First-principles data

compound  case  functional  remark  smallest bond length d(N–H) [angstrom]  maximum N–H bond length [angstrom]  N–C bond length [angstrom]  length of the N-Al bond to the substrate [angstrom]  H···O hydrogen-bond length (as donor) [angstrom]  height relative to the topmost heavy atom of the surface before adsorption [angstrom]
hydroxyl-covered α-Al2O3(0001) bearing 5.1 bridging and 5.1 terminal OH per nm²  N atom (bonded to 2 H and C, and to Al of the surface; donating an H bond to O) of intact adsorbed aniline, 0.73 nm⁻² coverage  r2SCAN+rVV10  at best metastable, as a reacted form is lower; a bond of the surface opens  1.02  1.03  1.45  2.03  2.20  0.0